Q: What does DFT-PBEsol give for HgAgCuSiSe₂Te₂ in Aem2, No. 39 (remark: doubtful: the cell and its end members may not have kept one structure)?
A: The energy of mixing from Cu2HgSiSe2Te2 and Ag2HgSiSe2Te2 in the Aem2 structure is -11.00 meV/atom.